Na3BiCdO5 in P-1, compare: mixture by PBE against the same mixture => energy in PBE above the mixture of its competing phases 0.0 meV per atom